{"formula": "Pt in place of one Mo atom 0.6 Å below the Si-terminated Mo3Si(110) surface", "xc": "BEEF-vdW on rescaled rev-vdW-DF2 geometries", "remark": "the same calculation in rev-vdW-DF2 missed its lab check on pure metals", "substitution energy (Pt taken from solid Pt, Mo returned to solid Mo) [eV]": -0.31, "segregation energy (from the like site 4.1 Å deep, negative if this site is favored) [eV]": -1.44}
{"formula": "Sc substituting for one Si atom at a depth of 4.9 Å in Ni/Si-terminated NiSi(111)", "case": "axis convention b < a < c", "xc": "BEEF-vdW on rescaled rev-vdW-DF2 geometries", "remark": "the same calculation in rev-vdW-DF2 missed its lab check on pure metals", "substitution energy (Sc taken from solid Sc, Si returned to solid Si) [eV]": -0.03}
{"formula": "O in place of one Co atom in the top plane of the ferromagnetic Co(0001) surface", "case": "O relaxes off the site", "xc": "BEEF-vdW on rescaled rev-vdW-DF2 geometries", "remark": "the same calculation in rev-vdW-DF2 missed its lab check on pure metals; metastable, as the impurity lies lower away from the site", "substitution energy (O taken from gaseous H2O minus H2, Co returned to ferromagnetic solid Co) [eV]": 1.22, "segregation energy (from the like site 4.0 Å deep, negative if this site is favored) [eV]": -1.94}
{"formula": "F substituting for one Ir atom at a depth of 4.4 Å in Al/Ir-terminated IrAl(110)", "xc": "r²SCAN+rVV10 on rescaled rev-vdW-DF2 geometries", "remark": "the same calculation in rev-vdW-DF2 missed its lab check on pure metals", "substitution energy (F taken from gaseous HF minus ½ H2, Ir returned to solid Ir) [eV]": 3.01}
{"formula": "Zn in place of one Si atom in the top plane of the Si-terminated NbSi2(10-12) surface", "xc": "rev-vdW-DF2", "remark": "this method missed its lab check on pure metals", "substitution energy (Zn taken from solid Zn, Si returned to solid Si) [eV]": 1.04, "segregation energy (from the like site 4.1 Å deep, negative if this site is favored) [eV]": -0.09}
{"formula": "one zirconium atom incorporated on the ruthenium sublattice of RuAl at 4.3 Å below the aluminum-terminated (100) face", "xc": "BEEF-vdW on rescaled rev-vdW-DF2 geometries", "remark": "the same calculation in rev-vdW-DF2 missed its lab check on pure metals", "substitution energy (Zr taken from solid Zr, Ru returned to solid Ru) [eV]": 0.28}
{"formula": "Al in place of one Ir atom 2.2 Å below the stepped Ir(211) surface", "xc": "BEEF-vdW on rescaled rev-vdW-DF2 geometries", "remark": "the same calculation in rev-vdW-DF2 missed its lab check on pure metals", "substitution energy (Al taken from solid Al, Ir returned to solid Ir) [eV]": -1.86, "segregation energy (from the like site 4.6 Å deep, negative if this site is favored) [eV]": -0.55}
{"formula": "single Ti_Al defect 5.3 Å beneath the Al-terminated Al₃Ta(110) surface", "xc": "r²SCAN+rVV10 on rescaled rev-vdW-DF2 geometries", "remark": "the same calculation in rev-vdW-DF2 missed its lab check on pure metals", "substitution energy (Ti taken from solid Ti, Al returned to solid Al) [eV]": 0.67}
{"formula": "one Mg atom filling a monovacancy 1.4 Å beneath the Mo(100) surface", "xc": "rev-vdW-DF2", "remark": "this method missed its lab check on pure metals", "substitution energy (Mg taken from solid Mg, Mo returned to solid Mo) [eV]": 1.03}
{"formula": "Mg substituted at the Ta position in non-crystalline Cu₅₀Ta₅₀", "case": "mean value over the sites sampled", "xc": "PBEsol on r²SCAN geometries", "remark": "not checked against measurements; a learned potential made the glass; only 2 sites gave a value", "substitution energy (against bulk Mg and bulk Ta) [eV]": 0.75}
{"formula": "Sb in place of one Al atom in the top plane of the Al-terminated γ-TiAl(110) surface", "case": "indices of the four-atom cell", "xc": "rev-vdW-DF2", "remark": "this method missed its lab check on pure metals", "substitution energy (Sb taken from gaseous SbH3 minus 3/2 H2, Al returned to solid Al) [eV]": -2.31, "segregation energy (from the like site 5.5 Å deep, negative if this site is favored) [eV]": -1.12}
{"formula": "single Mg_Si defect 1.5 Å beneath the Si-terminated CoSi₂(111) surface", "xc": "rev-vdW-DF2", "remark": "this method missed its lab check on pure metals; the thin clean slab is slightly more stable with its upper planes slid; metastable, as the impurity lies lower away from the site", "substitution energy (Mg taken from solid Mg, Si returned to solid Si) [eV]": 1.28, "segregation energy (from the like site 6.1 Å deep, negative if this site is favored) [eV]": 0.12}
{"formula": "single Ag-for-Al substitution in the surface plane of CoAl(110) with mixed Al/Co termination", "xc": "rev-vdW-DF2", "remark": "this method missed its lab check on pure metals", "substitution energy (Ag taken from solid Ag, Al returned to solid Al) [eV]": 1.95, "segregation energy (from the like site 4.1 Å deep, negative if this site is favored) [eV]": -0.94}
{"formula": "Cl in place of one Ta atom 3.3 Å below the Si-terminated TaSi2(10-12) surface", "case": "Cl relaxes off the site", "xc": "r²SCAN+rVV10 on rescaled rev-vdW-DF2 geometries", "remark": "the same calculation in rev-vdW-DF2 missed its lab check on pure metals; a host atom moved far off its site; metastable, as a structure with a displaced host atom lies over 1 eV lower", "substitution energy (Cl taken from gaseous HCl minus ½ H2, Ta returned to solid Ta) [eV]": 5.61, "segregation energy (from the like site 4.2 Å deep, negative if this site is favored) [eV]": -0.41}
{"formula": "Ru-substituted θ-CuAl₂(001) (Al-terminated, one Al → Ru, site depth 4.7 Å)", "xc": "rev-vdW-DF2", "remark": "this method missed its lab check on pure metals", "substitution energy (Ru taken from solid Ru, Al returned to solid Al) [eV]": -0.09}
{"formula": "Al in place of one Rh atom in the top plane of the stepped Rh(211) surface", "xc": "RPBE on rescaled rev-vdW-DF2 geometries", "remark": "the same calculation in rev-vdW-DF2 missed its lab check on pure metals", "substitution energy (Al taken from solid Al, Rh returned to solid Rh) [eV]": -2.06, "segregation energy (from the like site 4.5 Å deep, negative if this site is favored) [eV]": -0.38}
{"formula": "Hf in place of one Si atom 0.5 Å below the Si-terminated tetragonal WSi2(112) surface", "xc": "RPBE on rescaled rev-vdW-DF2 geometries", "remark": "the same calculation in rev-vdW-DF2 missed its lab check on pure metals", "substitution energy (Hf taken from solid Hf, Si returned to solid Si) [eV]": 0.09, "segregation energy (from the like site 4.4 Å deep, negative if this site is favored) [eV]": -1.19}
{"formula": "Si substituting for one Ru atom 2.3 Å beneath the stepped Ru(101̄5) surface", "xc": "r²SCAN+rVV10 on rescaled rev-vdW-DF2 geometries", "remark": "the same calculation in rev-vdW-DF2 missed its lab check on pure metals", "substitution energy (Si taken from solid Si, Ru returned to solid Ru) [eV]": -1.03, "segregation energy (from the like site 3.9 Å deep, negative if this site is favored) [eV]": -0.55}
{"formula": "Ga substituted at the Ta position in non-crystalline TaN", "case": "mean value over the sites sampled", "xc": "r²SCAN", "remark": "not checked against measurements; a learned potential made the glass", "substitution energy (against bulk Ga and bulk Ta) [eV]": 2.08}
{"formula": "Br in place of one Si atom 0.6 Å below the Si-terminated C54-TiSi2(111) surface", "case": "axes a < b < c, Br relaxes off the site", "xc": "BEEF-vdW on rescaled rev-vdW-DF2 geometries", "remark": "the same calculation in rev-vdW-DF2 missed its lab check on pure metals; the clean surface is partly reconstructed", "substitution energy (Br taken from gaseous HBr minus ½ H2, Si returned to solid Si) [eV]": -0.66, "segregation energy (from the like site 4.4 Å deep, negative if this site is favored) [eV]": -3.22}
{"formula": "C in place of one Ni atom in the top plane of the ferromagnetic Ni(111) surface", "case": "C moves off-site on relaxation", "xc": "RPBE on rescaled rev-vdW-DF2 geometries", "remark": "the same calculation in rev-vdW-DF2 missed its lab check on pure metals", "substitution energy (C taken from gaseous CH4 minus 2 H2, Ni returned to ferromagnetic solid Ni) [eV]": 2.77, "segregation energy (from the like site 4.0 Å deep, negative if this site is favored) [eV]": -0.64}
{"formula": "P in place of one Ti atom 4.5 Å below the Ti(0001) surface", "xc": "rev-vdW-DF2", "remark": "this method missed its lab check on pure metals; magnetic, but relaxed without spin", "substitution energy (P taken from gaseous PH3 minus 3/2 H2, Ti returned to solid Ti) [eV]": -2.44}
{"formula": "Sb in place of one Si atom 3.5 Å below the Ni-terminated δ-Ni2Si(100) surface", "case": "axes b < a < c", "xc": "RPBE on rescaled rev-vdW-DF2 geometries", "remark": "the same calculation in rev-vdW-DF2 missed its lab check on pure metals; the clean slab may be magnetic", "substitution energy (Sb taken from gaseous SbH3 minus 3/2 H2, Si returned to solid Si) [eV]": 0.81}
{"formula": "one boron atom incorporated on the titanium sublattice of Al₃Ti at 4.0 Å below the aluminum-terminated (110) face", "case": "B moves off-site on relaxation", "xc": "RPBE on rescaled rev-vdW-DF2 geometries", "remark": "the same calculation in rev-vdW-DF2 missed its lab check on pure metals", "substitution energy (B taken from gaseous BH3 minus 3/2 H2, Ti returned to solid Ti) [eV]": 2.33}
{"formula": "S in place of one Si atom 4.4 Å below the Co/Si-terminated CoSi(100) surface", "xc": "BEEF-vdW on rescaled rev-vdW-DF2 geometries", "remark": "the same calculation in rev-vdW-DF2 missed its lab check on pure metals; the clean slab may be magnetic", "substitution energy (S taken from gaseous H2S minus H2, Si returned to solid Si) [eV]": 2.19}
{"formula": "S substituting for one Ni atom at a depth of 0.2 Å in Al/Ni-terminated NiAl(110)", "case": "S moves off-site on relaxation", "xc": "r²SCAN+rVV10 on rescaled rev-vdW-DF2 geometries", "remark": "the same calculation in rev-vdW-DF2 missed its lab check on pure metals", "substitution energy (S taken from gaseous H2S minus H2, Ni returned to ferromagnetic solid Ni) [eV]": -0.81, "segregation energy (from the like site 4.2 Å deep, negative if this site is favored) [eV]": -3.62}
{"formula": "Cu substituted at the W position in non-crystalline W₂N", "case": "mean value over the sites sampled", "xc": "PBEsol on r²SCAN geometries", "remark": "not checked against measurements; a learned potential made the glass", "substitution energy (against bulk Cu and bulk W) [eV]": 0.46}
{"formula": "substitutional Ga at the Si site 4.2 Å below the Si-terminated (011) surface of MnP-type RhSi", "case": "axis convention b < a < c", "xc": "BEEF-vdW on rescaled rev-vdW-DF2 geometries", "remark": "the same calculation in rev-vdW-DF2 missed its lab check on pure metals", "substitution energy (Ga taken from gaseous GaH3 minus 3/2 H2, Si returned to solid Si) [eV]": -0.67}
{"formula": "Zn in place of one Si atom 4.5 Å below the Si-terminated hexagonal MoSi2(10-11) surface", "xc": "r²SCAN+rVV10 on rescaled rev-vdW-DF2 geometries", "remark": "the same calculation in rev-vdW-DF2 missed its lab check on pure metals", "substitution energy (Zn taken from solid Zn, Si returned to solid Si) [eV]": 0.90}
{"formula": "Sn in place of one Pt atom 1.0 Å below the Si-terminated PtSi(011) surface", "case": "axes b < a < c, Sn relaxes off the site", "xc": "RPBE on rescaled rev-vdW-DF2 geometries", "remark": "the same calculation in rev-vdW-DF2 missed its lab check on pure metals", "substitution energy (Sn taken from solid α-Sn, Pt returned to solid Pt) [eV]": 1.29}
{"formula": "one Cl atom filling a monovacancy 1.9 Å beneath the Pd(100) surface", "xc": "r²SCAN+rVV10 on rescaled rev-vdW-DF2 geometries", "remark": "the same calculation in rev-vdW-DF2 missed its lab check on pure metals; metastable, as the impurity lies over 1 eV lower away from the site", "substitution energy (Cl taken from gaseous HCl minus ½ H2, Pd returned to solid Pd) [eV]": 2.14, "segregation energy (from the like site 3.9 Å deep, negative if this site is favored) [eV]": 0.09}
{"formula": "Ga in place of one Si atom 2.7 Å below the Si-terminated IrSi(011) surface", "case": "axes b < a < c", "xc": "BEEF-vdW on rescaled rev-vdW-DF2 geometries", "remark": "the same calculation in rev-vdW-DF2 missed its lab check on pure metals", "substitution energy (Ga taken from gaseous GaH3 minus 3/2 H2, Si returned to solid Si) [eV]": -0.55, "segregation energy (from the like site 4.5 Å deep, negative if this site is favored) [eV]": -0.16}